Simulation summary

At the HISS level, trivalent Si center back-bonded to two Si atoms and one O atom near the Si(001)/HfO2 interface (0.4 Å into the Si from interface 1, the upper (001) face of Si against HfO2, total charge -1, reaction: Si-H + H in a bond of the channel → bare Si + H2) (remark: one path at one site in one model; the bonds that change differ from those named; the same calculation in HSE06 missed its lab check) shows an energy of the initial state relative to the neutral dangling bond alone, H2 in the gas and an electron at the conduction edge of Si of -0.36 eV, an energy of the transition state relative to the neutral dangling bond alone, H2 in the gas and an electron at the conduction edge of Si of 0.95 eV and an energy of the final state relative to the neutral dangling bond alone, H2 in the gas and an electron at the conduction edge of Si of 0.29 eV.